First-principles data

Si atom jump along Si(0)–Si(2+)–O (entry 38, d(Si–Si) = 2.34 Å, θ(Si–O–Si) = 143°) in Si(001)/SiO$_{2}$ interface model A by HSE06 (VASP, on a learned potential's structure, mesh: 2) → formation energy relative to the atom in crystalline Si 4.42 eV
Sb in a void on the film side of the a-Ti$_{0.50}$(Si,Ge)0.50/Si$_{0.5}$Ge$_{0.5}$ interface (sample 17, site 3, coordinated by 4 Ti, 3 Ge and 3 Si) by DFT-r2SCAN → volume added by the dopant 5.04 Å³, energy left once the dopant is taken out 0.00039 eV, volume change left once the dopant is taken out, in size 0.19 Å³
compound H$_{3}$Si–OSiH$_{3}$ by CCSD(T) (PySCF, basis: def2-TZVPD) → reaction energy with a CF radical -1.816 eV
a Σ11(113) grain boundary in Cu with O in hole 1, in a 2-fold cell by r2SCAN (our DFT code, on a learned potential's structure, mesh ang: 28, transmission mesh ang: 130) → specific resistance 0.69 fΩ m²
amorphous Ti$_{0.50}$(Si,Ge)0.50 contact to Si$_{0.5}$Ge$_{0.5}$ with Ga replacing Ge in the film (wide sample 3, site 15, neighbouring atoms 6 Ti, 1 Ge and 1 Si) by HSE06 (VASP, unrelaxed) → segregation energy from the bulk -0.37 eV, shift of the electron barrier 0.025 eV
Al for Ge in plane 2 (site 4, with 1 Ti, 3 Ge and 1 Si as neighbours) at a contact of amorphous Ti0.33(Si,Ge)0.67 on Si0.5Ge0.5, sample 4 by DFT-r2SCAN → volume added by the dopant -0.529 Å³, energy left once the dopant is taken out 0.00075 eV, volume change left once the dopant is taken out, in size 0.23 Å³
Σ17(530) grain boundary in Cu with substitutional S at the loose site by DFT-r2SCAN → excess volume 0.787 Å, specific resistance 0.543 fΩ m²
C-for-Si substitution in layer 2 of a-Ti$_{0.50}$(Si,Ge)0.50/Si$_{0.5}$Ge$_{0.5}$ interface sample 17 (site 1, NN: 2 Ge + 2 Si) by r2SCAN (VASP, relaxed) → segregation energy from the bulk -0.21 eV, shift of the electron barrier 0.008 eV, volume added by the dopant -18.4 Å³